Calculated properties

According to RPBE, MoP [P-6m2] (WC-type structure, in shear on (0001) along [1-100], other stresses relaxed) (remark: not checked against measurements) has an engineering shear strain at peak shear stress of 17.5 %.

At the GGA-PBEsol level, Hf [P63/mmc] (in shear on (10-10) along [-12-10], other stresses relaxed) (remark: not checked against measurements) shows an engineering shear strain at peak shear stress of 9.4 %.

According to RPBE, cubic AlSb [F-43m] (in shear on (111) along [11-2], other stresses relaxed) (remark: not checked against measurements) has an engineering shear strain at peak shear stress of 31.5 %.

According to GGA-PBEsol, cubic ZnTe [F-43m] (in shear on (111) along [11-2], other stresses relaxed) (remark: not checked against measurements; another distortion may set in much earlier) has an engineering shear strain at peak shear stress of 42 %.

At the RPBE level, hexagonal TaN [P-62m] (ε-phase structure, in shear on (01-10) along [2-1-10], other stresses relaxed) (remark: not checked against measurements) shows an engineering shear strain at peak shear stress of 25.4 %.

At the r²SCAN level, hexagonal Zr [P63/mmc] (in shear on (0001) along [1-100], other stresses relaxed) (remark: not checked against measurements) shows an engineering shear strain at peak shear stress of 17.5 %.

According to GGA-PBEsol, GaSb [F-43m] (in shear on (110) along [001], other stresses relaxed) (remark: not checked against measurements) has an engineering shear strain at peak shear stress of 26.8 %.